Calculated properties

Within r2SCAN meta-GGA, O at an interstitial site (Oᵢ) in Ti₂AlN (P6₃/mmc, no. 194) (ground-state configuration, O adjacent to 3 Al and 2 Ti) is found to have a vibrational energy ħω of O in the fixed host (lowest of three modes) of 48 meV, a vibrational energy ħω of O in the fixed host (middle of three modes) of 58 meV and a vibrational energy ħω of O in the fixed host (highest of three modes) of 58 meV.